Computed values

Q: What does r²SCAN give for a platinum dopant on a silicon site (PtSi) in alpha-silicon nitride (P31c, #159) (at the 6c position, 4 × N at ⟨d⟩ = 1.74 Å) (remark: this charge state isn't settled)?
A: The distance from the Pt atom to its nearest neighbour, N (charge 0) is 1.88 Å and the displacement of the Pt atom from the lattice site (charge 0) is 0.39 Å.

Q: What does r²SCAN give for a platinum dopant on a gallium site (PtGa) in wurtzite gallium(III) nitride?
A: The distance from the Pt atom to its nearest neighbour, N (charge 0) is 2.10 Å, the displacement of the Pt atom from the lattice site (charge 0) is 0.03 Å, the distance from the Pt atom to its nearest neighbour, N (charge -1) is 2.07 Å, the displacement of the Pt atom from the lattice site (charge -1) is 0.36 Å, the distance from the Pt atom to its nearest neighbour, N (charge -2) is 2.06 Å and the displacement of the Pt atom from the lattice site (charge -2) is 0.56 Å.

Task: estimate the r2SCAN+rVV10 result for a platinum dopant on a boron site (PtB) in hexagonal boron nitride.
Answer: distance from the Pt atom to its nearest neighbour, N (charge -2) 2.14 Å, displacement of the Pt atom from the lattice site (charge -2) 1.42 Å, distance from the Pt atom to its nearest neighbour, N (charge -3) 2.04 Å and displacement of the Pt atom from the lattice site (charge -3) 1.07 Å